monoclinic Li$_4$ZrTiO$_6$ (No. 5) was studied in vdW-DF-cx, where its ΔH$_{mix}$ relative to Li$_2$TiO$_3$ (C2/c) and Li$_2$ZrO$_3$ (C2/c) equals 6.201 meV/atom.